As at the Σ3 (112)[1-10] symmetric tilt grain boundary of bcc Mo, one solute per 0.73 nm² of boundary area | RPBE (remark: the same calculation in r2SCAN missed its lab check) | segregation energy from a substitutional site in bulk Mo (negative if bound) (most stable site): -0.37 eV